Computed values

compound & system & functional & Ga Bader charge [e] & total ligand charge from Bader analysis [e] & distance the Ga atom is displaced outwards [Å] & shortest gallium–surface bond length [Å] & remaining back-bond count of the Ga atom to the surface \\
\hline
GaF3 (01-12) with one GaF3 unit added & added Ga atom (originally bonded to 6 F) carrying 3 NMe2 (the surface has 3 F fewer), cell area 2.01 nm² & r2SCAN+rVV10 & 1.86 & -1.33 & 0.26 & 2.01 & 2 \\